Simulation summary

Compound  Space group  Method  Energy separation between the two highest valence bands [eV]
KBiP4O12  P2_1/c  r2SCAN meta-GGA  0.00
K2NaI3  Immm  r²SCAN+rVV10  0.00
ReWScBa$_4$O$_{12}$  #160  r2SCAN meta-GGA  0.00
potassium erbium telluride (KErTe$_4$)  #125  r²SCAN+rVV10  0.76
ordered Ba$_{1.5}$Sr$_{0.5}$SiO$_4$  #164  r2SCAN meta-GGA  0.00
barium erbium silver selenide (BaErAgSe$_3$)  #63  r²SCAN+rVV10  0.01
Cs2CdThO4  P2/m  r2SCAN meta-GGA  0.00
C$_{10}$H$_{10}$Br$_4$I$_2$N$_2$O$_2$U  #2  r²SCAN+rVV10  0.00
ordered KMg$_{0.5}$Zn$_{0.5}$F$_3$  #123  r2SCAN meta-GGA  0.57
sodium gallium phosphide (Na$_6$GaP$_3$)  #2  r2SCAN meta-GGA  0.00
C$_{17}$H$_{17}$N$_3$O  #4  r²SCAN+rVV10  0.00
ordered CdTe$_{0.5}$S$_{0.5}$  #156  r²SCAN+rVV10  0.00
Kurrol's salt (sodium metaphosphate)  #14  r2SCAN meta-GGA  0.00
MgCsSbCl$_6$  #149  r²SCAN+rVV10  1.29
LiSn2IBr4  C2/m  r²SCAN+rVV10  0.24
TlNaP$_2$O$_6$  #15  r2SCAN meta-GGA  0.00
Y$_2$OTe$_2$  #72  r²SCAN+rVV10  0.28
Ba10YBi9O30  P-1  r2SCAN meta-GGA  0.01
potassium lithium hafnium sulfide (K$_2$Li$_2$HfS$_4$)  #12  r2SCAN meta-GGA  0.08
Zn3WN4  Pmn21  r2SCAN meta-GGA  0.42
radium strontium fluoride (RaSr$_2$F$_6$)  #139  r2SCAN meta-GGA  0.00
ScKGeBr$_6$  #163  r²SCAN+rVV10  0.00
scheelite ErLiF$_4$  -  r2SCAN meta-GGA  0.00
TiRb$_2$Sb$_2$Se$_6$  #12  r²SCAN+rVV10  1.24
K3BiP2S8  P212121  r²SCAN+rVV10  0.00
thallium silver magnesium sulfide (TlAgMg$_2$S$_4$)  #121  r2SCAN meta-GGA  0.00
cesium neodymium oxide (CsNdO$_2$)  #194  r2SCAN meta-GGA  0.00
CaAg2PdF6  C2/m  r2SCAN meta-GGA  0.36
strontium calcium lead sulfide (Sr$_2$CaPbS$_4$)  #10  r²SCAN+rVV10  0.78
C$_{12}$H$_{12}$N$_2$S$_2$  #4  r²SCAN+rVV10  0.10
C$_{16}$H$_{14}$O$_4$S  #2  r²SCAN+rVV10  0.03
Cd$_4$SF$_6$  #137  r2SCAN meta-GGA  0.00